Calculated properties

## Ti$_{3}$V$_{2}$Mo$_{3}$ (No. 71)
r²SCAN results
average partial charge on titanium by Bader partitioning: 1.06 e
average partial charge on vanadium by Bader partitioning: 0.25 e
average partial charge on molybdenum by Bader partitioning: -1.23 e

## TaNiIr (No. 12)
r²SCAN results
reflectance at a wavelength of 450 nm: 53 %
reflectance at a wavelength of 550 nm: 52 %
reflectance at a wavelength of 633 nm: 54 %
reflectance at a wavelength of 650 nm: 55 %

## Ca2Pt4AlSi3 (P-4m2)
r²SCAN results
interband imaginary permittivity ε″ at 3 eV: 8.2
interband imaginary permittivity ε″ at 5 eV: 6.1

## Ta$_{6}$RhIr$_{5}$ (No. 71)
r²SCAN results
electronic density of states N(E$_{F}$) with SO coupling: 0.72 per eV per atom
cohesive energy with SOC: 7.49 eV/atom

## Au$_{2}$SnSb (No. 47)
r²SCAN results
bare intraband plasma frequency ħω_p: 9.48 eV
minimum unscreened ħω_p over polarizations: 9.20 eV
energy of the lowest-lying plasmon: 9.95 eV
Q$_{LSP}$ (−ε′/ε″) at 633 nm: 0.96
absorptance averaged over the solar spectrum in the opaque limit: 15 %
VLT (10 nm film): 14 %

## double perovskite Cs$_{2}$NaInF$_{6}$
r2SCAN shifted to the HSE06 gap results
long-wavelength refractive index: 1.51
ion-clamped dielectric constant: 2.27
refractive index n (λ = 589 nm): 1.52
ν$_{d}$: 85
direct absorption edge (α = 1 μm⁻¹): 7.92 eV
computed onset–gap separation (E$_{onset}$ − E$_{gap}$): 0.09 eV

## HoRh (Pm-3m)
r²SCAN results
bulk elastic modulus: 125 GPa

## Li$_{7}$Pb$_{2}$ (No. 164)
r²SCAN results
VLT (10 nm film): 46 %
bandwidth of hyperbolic dispersion: 0.19 eV
avg. Im ε$_{inter}$ for λ from 800 to 2500 nm: 11

## PbGa2Se2S2 (Cccm)
r2SCAN+rVV10 results
Se 4p PDOS per atom integrated over occupied states: 4.5
centre of gravity of the occupied Se 4p states with respect to the top of the valence band: -1.93 eV
S 3p PDOS per atom integrated over occupied states: 4.6
centre of gravity of the occupied S 3p states with respect to the top of the valence band: -2.13 eV

## DyMn$_{6}$Sn$_{6}$ (No. 191)
r²SCAN results
shear modulus μ: 49.6 GPa
modulus of elasticity in tension: 119 GPa
Poisson's ratio: 0.19
ρ: 7.97 g/cm^3
hydrostatic bulk modulus: 63.5 GPa
A^U: 0.11

## W$_{2}$Co$_{3}$Ni$_{3}$ (No. 155)
r²SCAN results
Co–Ni nearest-neighbor distance: 2.30 Å
W–Co nearest-neighbor distance: 2.50 Å

## Y4FeGe8 (Pmm2)
r²SCAN results
elastic modulus c$_{11}$: 169 GPa
elastic modulus c$_{12}$: 36.4 GPa
elastic modulus c$_{13}$: 58.2 GPa
elastic modulus c$_{22}$: 150 GPa
elastic modulus c$_{23}$: 57.7 GPa
elastic modulus c$_{33}$: 99.9 GPa

## Ta$_{4}$GeC$_{2}$ (No. 63)
r²SCAN results
V$_{zz}$(Ge): 4.75 ×10²¹ V/m²
Ge quadrupolar asymmetry parameter η$_{Q}$: 1
Ge quadrupolar coupling magnitude: 22.5 MHz
position of the highest-frequency peak in the germanium NQR spectrum: 3.43 MHz
V$_{zz}$(C): -0.91 ×10²¹ V/m²
C quadrupolar asymmetry parameter η$_{Q}$: 0.12

## Zr$_{8}$Ni$_{3}$Au (No. 21)
r²SCAN results
g(E$_{F}$): 0.92 per eV per atom

## TbAuAl (No. 62)
r²SCAN results
resistivity–mean free path product along the worst axis: 31.5 ×10⁻¹⁶ Ω m²

## FeW2Cl10 (C2/c)
r2SCAN+U+rVV10 results
V$_{zz}$(Fe): 17.7 ×10²¹ V/m²
Fe quadrupolar asymmetry parameter η$_{Q}$: 0.19

## Hf$_{3}$Pd$_{4}$ (No. 148)
r²SCAN results
partial DOS of Hf 5d states at E$_{F}$ per eV and Hf atom: 0.74
partial DOS of Pd 4d states at E$_{F}$ per eV and Pd atom: 0.15

## RbV2Br8 (P-1)
r2SCAN+U+rVV10 results
magnetic moment per atom: 0.3 μ_B/atom

## SrLaY$_{2}$S$_{4}$ (No. 10)
r²SCAN results
bare intraband plasma frequency ħω_p: 4.62 eV
minimum unscreened ħω_p over polarizations: 4.41 eV
energy of the lowest-lying plasmon: 2.60 eV
photon-energy span of the clear window above the plasmon: 0.00 eV
Q$_{LSP}$ (−ε′/ε″) at 633 nm: 1.3
absorptance averaged over the solar spectrum in the opaque limit: 37 %

## Hf2ZrCo2Si3 (Cmcm)
r²SCAN results
V$_{zz}$(Hf): 7.68 ×10²¹ V/m²
Hf quadrupolar asymmetry parameter η$_{Q}$: 0.48
Hf quadrupolar coupling magnitude: 626 MHz
position of the highest-frequency peak in the hafnium NQR spectrum: 131 MHz
V$_{zz}$(Zr): -4.04 ×10²¹ V/m²
Zr quadrupolar asymmetry parameter η$_{Q}$: 0.83

## Yb$_{2}$Cd(BO$_{3}$)$_{2}$ (No. 12)
r²SCAN results
V$_{zz}$(Cd): -8.55 ×10²¹ V/m²
Cd quadrupolar asymmetry parameter η$_{Q}$: 0.65
V$_{zz}$(B): 2.64 ×10²¹ V/m²
B quadrupolar asymmetry parameter η$_{Q}$: 0.14
B quadrupolar coupling magnitude: 2.59 MHz
position of the highest-frequency peak in the boron NQR spectrum: 1.30 MHz

## ZnSiF$_{6}$ (No. 148)
r²SCAN results
Si–F nearest-neighbor distance: 1.69 Å
Zn–F nearest-neighbor distance: 2.02 Å

## Na2PtRh2O6 (C2/m)
r²SCAN results
ΔE$_{f}$: -1.2 eV/atom

## MnZn3 (P63/mmc)
r²SCAN results
remark: metallic, and in good metals electrons carry most of the heat
Pugh's ductility index (B/G): 2.04
v$_{l}$: 4.56 km s⁻¹
transverse speed of sound: 2.48 km s⁻¹
average sound velocity: 2.77 km s⁻¹
Debye temperature θ$_{D}$: 343 K
κ$_{min}$: 0.91 W/mK

## Sc$_{3}$Ge$_{7}$ (No. 65)
r²SCAN results
g(E$_{F}$): 0.32 per eV per atom

## LaSc$_{2}$Ga$_{6}$ (No. 191)
r²SCAN results
bare intraband plasma frequency ħω_p: 4.06 eV
minimum unscreened ħω_p over polarizations: 3.61 eV
energy of the lowest-lying plasmon: 13.80 eV
absorptance averaged over the solar spectrum in the opaque limit: 48 %
VLT (10 nm film): 25 %
bandwidth of hyperbolic dispersion: 0.00 eV

## C$_{16}$H$_{10}$N$_{4}$O$_{4}$ (No. 2)
r2SCAN+rVV10 results
electron mass 3° off the [110] direction: 3.5 mₑ
electron mass 11° off the [1−10] direction: 44 mₑ

## ErGa$_{6}$ (No. 125)
r²SCAN results
average volume per atom: 19 Å³ per atom

## MgPt$_{4}$CuAl$_{2}$ (No. 166)
r²SCAN results
interband imaginary permittivity ε″ at 0.5 eV: 33
interband imaginary permittivity ε″ at 0.75 eV: 13
interband imaginary permittivity ε″ at 1 eV: 14
interband imaginary permittivity ε″ at 1.25 eV: 11
interband imaginary permittivity ε″ at 1.5 eV: 11
interband imaginary permittivity ε″ at 2 eV: 8.9

## Rb$_{2}$CaPbBi$_{2}$ (No. 72)
r2SCAN+rVV10 results
Ca quadrupolar coupling magnitude: 1.04 MHz
position of the highest-frequency peak in the calcium NQR spectrum: 0.219 MHz
V$_{zz}$(Pb): -8.92 ×10²¹ V/m²
Pb quadrupolar asymmetry parameter η$_{Q}$: 0.34
V$_{zz}$(Bi): 44.5 ×10²¹ V/m²
Bi quadrupolar asymmetry parameter η$_{Q}$: 0.89

## Ge$_{3}$As$_{2}$P (No. 12)
r2SCAN+rVV10 results
effective mass of electrons at an angle of 14° to the normal of the ab plane: 0.30 mₑ
electron effective mass along the b axis: 0.37 mₑ
conduction-band effective mass at 14° from the a axis: 0.68 mₑ

## Hf$_{4}$C$_{2}$AsSe (No. 187)
r²SCAN results
shear modulus μ: 120 GPa
modulus of elasticity in tension: 294 GPa
Poisson's ratio: 0.22
ρ: 11.7 g/cm^3
hydrostatic bulk modulus: 175 GPa
A^U: 0.13